Computed values

compound; symmetry; case; functional; remark; result
Hf3TiN4; Pmm2; -1.5% uniaxial strain along [001]; PET-OMat-S (machine-learned potential); -; "E_strained − E_unstrained 3.407 meV atom⁻¹; uniaxial stress (tension positive) -6.348 GPa"
CrSSe; P3m1; -; rev-vdW-DF2; -; "electronic DOS in a window of about ±0.2 eV centered on the Fermi energy 0.580 states/eV per atom; Fermi-surface average of v_F 3.283 10⁵ m/s; spin polarization ratio near the Fermi energy 76.10 %; maximum local spin moment 2.361 μB"
Cd4SnSiO8; F-43m; -; DFT (PBE); -; calculated direct gap E_g,dir 0.429 eV
W2TiVO8; Pmmm; under biaxial strain of +3% in the (001) plane, other dimensions fixed; PW91; doubtful; calculated energy band gap 0.0 eV